crystal	space group	theory	formation energy from the elements [eV per atom]
CuAlSnGeAs4	I-4	r²SCAN	-0.21